Task: estimate the r2SCAN result for tetragonal gadolinium nickel borocarbide (I4/mmm).
Answer: shear modulus G 80 GPa and E 211 GPa

Task: estimate the r2SCAN result for tetragonal BiCsSr (P4/nmm).
Answer: E$_f$ -0.91 eV per atom